Computed values

We ran rev-vdW-DF2//r²SCAN+rVV10 on the reaction InCp → In* + C5H5* (InCp = (cyclopentadienyl)indium) on clean Mo(110) (1.12 nm² cell) (remark: r2SCAN+rVV10 missed its lab check on barriers; a higher saddle may lie on the way; the adsorbed molecule has a nearly broken bond) and found that its activation barrier relative to the adsorbed state is 0.05 eV.

When the reaction Si2H6(g) → Si2H5* + H* (dissociative adsorption; Si2H5 goes to the Ge atom and H to the Si atom) at the two atoms of one dimer (bare Si and bare Ge) on otherwise H-covered Si(001)-2×1 (2.36 nm² cell) is calculated with RPBE//r²SCAN+rVV10 (remark: r2SCAN+rVV10 missed its lab check on barriers), the Ea from the adsorbed state is 0.26 eV, the transition-state energy relative to the separated reactants is 0.39 eV, the reverse activation energy is 1.73 eV and the maximum uphill energy along the reaction pathway, from any state to any later one is 0.39 eV.

We ran r²SCAN+rVV10 on the reaction AsH2C(CH3)3(g) → AsHC(CH3)3* + H* (dissociative adsorption) at neighbouring atoms of two dimers in one row (bare Si and bare Si) on Si(001)-(2×1) with all other surface sites capped by H (2.36 nm² cell) (remark: this method missed its lab check on barriers; no saddle was found; the barrier from the intact adsorbed state is unknown) and found that its Ea from the start of the path is 0.00 eV.

When the etch step (*O)2(*S)SiF + HF(g) + H2O(g) → (*O)2SiF2 + *SH + H2O(g) (HF breaking the Si-S back bond, with H2O as the proton's relay; S in place of one of the site's O neighbours) on α-cristobalite SiO2(101) surface with 4.9 single silanols/nm² (1.63 nm² cell) is calculated with HSE06-D3(BJ)//r²SCAN+rVV10 with a ωB97M-V cluster correction (remark: r2SCAN+rVV10 missed its lab check on barriers), the Ea (from the adsorbed state) is 1.15 eV, the transition-state energy relative to the separated reactants is -0.10 eV, the energy barrier for the back reaction from the adsorbed product complex is 0.38 eV and the maximum energy increase from any state to any later state along the reaction path, counting desorption is 1.17 eV.

We ran rev-vdW-DF2//r²SCAN+rVV10 on the reaction Ge-H* + MoO2Cl2 → Ge-MoO2Cl* + HCl (ligand exchange on a hydrogen-ended surface) on Ge(100)-2×1 with both atoms of every dimer capped by a single H (1.28 nm² cell) (remark: not checked against measurements) and found that its Ea from the adsorbed state is 1.05 eV, its transition-state energy relative to the separated reactants is 0.67 eV, its reverse barrier height with respect to the products in their adsorbed state is 0.46 eV and its energetic span δE, max(Ej − Ei) with state j after state i, desorption included is 1.05 eV.

When the reaction N2H4 → NH2* + NH2* (dissociative adsorption) on clean Ir(111) (1.02 nm² cell) is calculated with RPBE//r²SCAN+rVV10 (remark: r2SCAN+rVV10 missed its lab check on barriers), the Ea from the adsorbed state is 0.22 eV, the transition-state energy relative to the separated reactants is -0.40 eV and the reverse activation energy is 0.42 eV.

We ran HSE06-D3(BJ)//r²SCAN+rVV10 on the reaction CoCp(CO)2 → Co(CO)2* + C5H5* (CoCp(CO)2 = dicarbonyl(cyclopentadienyl)cobalt) on a-Al2O3 (7.2 OH/nm²) (1.11 nm² cell) (remark: r2SCAN+rVV10 missed its lab check on barriers; a higher saddle may lie on the way; includes a surface proton's move; one patch of a glass that a learned potential made; other bonds change too; the saddle covers only part of the step; the slab has a lower form) and found that its activation barrier relative to the adsorbed state is 2.11 eV.

We ran rev-vdW-DF2//r²SCAN+rVV10 on the reaction SiHCl3(g) → SiHCl2* + Cl* (dissociative adsorption) at the two atoms of one dimer (bare Si and bare Si) on H-covered silicon (001) surface with 2×1 periodicity, apart from the reaction site, containing one subsurface C atom just under the reaction site (2.36 nm² cell) (remark: r2SCAN+rVV10 missed its lab check on barriers) and found that its Ea from the adsorbed state is 0.18 eV, its transition-state energy relative to the separated reactants is -0.24 eV, its reverse activation energy is 2.20 eV and its maximum uphill energy along the reaction pathway, from any state to any later one is 0.18 eV.

We ran RPBE//r²SCAN+rVV10 on the reaction Et2S → C2H5S* + C2H5* (Et2S = diethyl sulfide) on bare TiN(100) slab (1.16 nm² cell) (remark: r2SCAN+rVV10 missed its lab check on barriers) and found that its activation barrier relative to the adsorbed state is 1.14 eV and its transition-state energy relative to the separated reactants is 1.19 eV.

When the etch step (*N)2(*NH)SiF + CH3F(g) → (*N)2SiF2 + *NH(CH3) (CH3F breaking the Si-N back bond (to *NH)) on β-Si3N4(0001) with 6.0 F and 6.0 NH per nm² (1.50 nm² cell) is calculated with HSE06-D3(BJ)//r²SCAN+rVV10 (remark: r2SCAN+rVV10 missed its lab check on barriers; a lower path may exist), the Ea (from the adsorbed state) is 4.01 eV, the transition-state energy relative to the separated reactants is 3.69 eV, the activation energy Ea of the reverse reaction from an intermediate is 2.51 eV and the largest energy rise from any state to a later one on the reaction profile (overall barrier) is 4.01 eV.

When the ligand transfer F* + GeCl4 → Cl* + GeFCl3, which hands Cl to a top Hf atom (originally bonded to 5 F and 3 O) on fluorinated m-HfO2(-111), F areal density 18.3 × 10¹⁴ cm⁻² (1.31 nm² cell) is calculated with rev-vdW-DF2//r²SCAN+rVV10 (remark: r2SCAN+rVV10 missed its lab check on barriers; the starting site has a lower form; the surface is metastable, as it has a lower form), the Ea from the adsorbed state is 1.12 eV, the transition-state energy relative to the separated reactants is 0.76 eV and the energy barrier of the back reaction from the adsorbed products is 0.31 eV.

When the reaction O-ZnEt* + H2O → O-Zn(OH)* + C2H6 (co-reactant's ligand exchange; following O-H* + ZnEt2 → O-ZnEt* + C2H6; the grafted Zn is bonded to one O and one OH of the surface) on hydroxylated wurtzite ZnO(0001), with 5.6 bridging OH per nm² (1.08 nm² cell) is calculated with ωB97M-V//r²SCAN+rVV10 (remark: r2SCAN+rVV10 missed its lab check on barriers; the barrier may be largely the molecule's release from another site; the polar slab has an unscreened field), the Ea from the adsorbed state is 1.19 eV, the transition-state energy relative to the separated reactants is 0.06 eV and the reverse barrier height with respect to the products in their adsorbed state is 1.38 eV.